crystal, symmetry, case, method, remark, result
pristine (100) face of TiN, -, "ordered monolayer of the amine C6H7N (R-NH2 → RNH2*, R = phenyl), 3.2 molecules/nm², 2 per cell", rev-vdW-DF2, -, average number of bonds to the surface 1 per molecule; mean N_ads–Ti_surf bond length 2.34 angstrom
gas-phase reaction La(OiPr)3 → La(OiPr)2 + OiPr, -, -, a collision-limit estimate on r2SCAN-D4//PBE0-D3(BJ), not checked against measurements, log10 of an upper bound on the high-pressure rate constant in s⁻¹ at 200 °C -28.5; log10 of an upper bound on the high-pressure rate constant in s⁻¹ at 300 °C -20.1; log10 of an upper bound on the high-pressure rate constant in s⁻¹ at 400 °C -14.2
bixbyite In₂O₃, Ia3̄, "vacancy–C defect pair (V_O–C_O), charge +1, spin 1/2, about C1 symmetry, nucleus: In with 5 O at 2.18 to 2.26 Å and 1 C at 2.21 Å, 2.21 Å from the atom with the most spin", r2SCAN on HSE06 geometries, this charge is never the stable one, indium-115 quadrupole coupling constant eQV_zz/h -196 MHz; integrated spin magnetization in the atom's Voronoi volume 0.005 electrons
"freestanding ZrO₂ membrane with (111) faces and 5 cation layers, derived from the polar oIII polymorph (Pca2_1)", -, "bulk P along [001], 4 surface oxygen per face per 46 Å² cell replaced, each by 2 fluorine atoms", r2SCAN+rVV10, not checked against measurements, "(d_1,2 − d_bulk)/d_bulk for cation planes numbered from the +P face 3.8 %; (d_2,3 − d_bulk)/d_bulk for cation planes numbered from the +P face 0.6 %; (d_3,4 − d_bulk)/d_bulk for cation planes numbered from the +P face 0.7 %; (d_4,5 − d_bulk)/d_bulk for cation planes numbered from the +P face 9.5 %"
amorphous SiO2 with 4.1 OH per nm², -, "pyridine adsorbed, 1.45 nm² cell, gas at 10 Pa", transition-state theory on rev-vdW-DF2//r2SCAN+rVV10, not checked against measurements; one patch of a glass that a learned potential made; the slab has a lower form, "log₁₀ of the equilibrium fractional surface coverage of the undissociated molecule at 250 °C, reactions excluded -2.1"
gas-phase reaction MoOF4 + Si(NH2)3 → MoF4 + Si(O)(NH2)3, -, "second reactant: a molecular model of a K centre, which is a threefold Si with an unpaired electron; surface modeled: silicon nitride", ωB97X-D3(BJ), "the pair has a much lower bound form, so the molecule may stay on the site instead", molar reaction entropy ΔrS at T = 298 K and p = 1 bar 29.9 J/(mol K); zero-point vibrational energy contribution to the heat of reaction -4.4 kJ mol⁻¹
otherwise H-covered Si(001)-2×1, -, "band of the bend of GeH bonded to Ge and two Si (2 modes per cell) at the reacting site after the step SiH4(g) → SiH3* + H* (at the two atoms of one dimer (bare Ge and bare Ge)), 2.4 nm² cell", r2SCAN+rVV10, "not checked against measurements; this method's intensities are noisy on Si and Ge, and weak ones by twofold or more; the product may have lower forms", out-of-plane IR intensity per cell 0.7 km/mol
insertion BCl₃(g) + SiH₂(g) → BCl₂SiH₂Cl(g), -, -, ωB97X-D3(BJ), -, "B–Cl bond distance (reacting bond, first reactant) 1.74 angstrom; BO_Mayer(B–Cl) of the reacting bond in reactant 1 1.33; q_Hirshfeld(B) in the first reactant 0.16 e"
Mo substituting for Rh at the Σ3 (112)[1-10] symmetric tilt grain boundary in CsCl-type RhAl, -, one solute atom per 0.87 nm², DFT-PBEsol, not checked against measurements, "segregation energy at the most stable site, relative to a substitutional site in bulk RhAl (negative = favorable segregation) -0.26 eV"
alpha-Al₂O₃, R3̄c, "H–La defect pair (Hᵢ–La_Al), charge -1, C1 symmetry, local vibrational mode: the 2nd highest of 3", DFT-r2SCAN, -, "change in harmonic wavenumber upon deuteration at the defect's H site -397.6 cm^-1; ν(H)/ν(D) (harmonic, H → D at the defect) 1.375"
formation of SiI₂* and dmap* from SiI₂OCH(CH₂N(CH₃)₂)(CH₃)* on the Ni-terminated (100) facet of δ-Ni₂Si (indexed with b < a < c), -, dmap: 1-dimethylamino-2-propoxide, r2SCAN+rVV10//rev-vdW-DF2, not checked against measurements; a bond is so stretched that an adsorbate may be little more than its pieces, "surface reaction energy ΔE, each adsorbate in its own cell 0.26 eV"
reaction HF + Ge(SiH₃)₃(SiH₂OH) → SiH₂F(OH) + GeH(SiH₃)₃ in aqueous solution, -, "1 molar in pure water, molecules treated as undissociated, explicit solvent omitted", PBE0-D3(BJ)/SMD//B3LYP-D4, checked against only a few measurements; the continuum hydrates HF too weakly, free energy of reaction ΔGr (T = 25 °C) -103.9 kJ mol⁻¹